Computed values

According to HSE06 ΔSCF on r2SCAN+rVV10 geometries, a C atom (bonded to 3 F and C; one of 2 alike) of intact adsorbed hexafluoroacetylacetone (enol) on HfO2(-111) (monoclinic, hydroxylated, 2.3 terminal OH + 2.3 bridging OH + 2.3 H2O per nm²) (at a coverage of 0.76/nm²) (remark: not checked against measurements; at best metastable, as a reacted form is lower; a bond of the surface opens) has a ΔBE(C 1s) relative to the C bonded to 3 F and C in gaseous hfacH, average of 2 such atoms of -2.15 eV.
At the HSE06 ΔSCF on r2SCAN+rVV10 geometries level, a C atom (in a molecule with no bond to the surface; bonded to 3 H and C; one of 3 alike) of intact adsorbed tBuNH2 on α-cristobalite SiO2(101) surface with 4.9 single silanol groups per nm² (at a coverage of 0.61/nm²) (remark: its lab check passed, but had no case like this) shows an E_B(C 1s) (adsorbate-free surface E_vac = 0, calibrated to one experimental line) of 290.43 eV.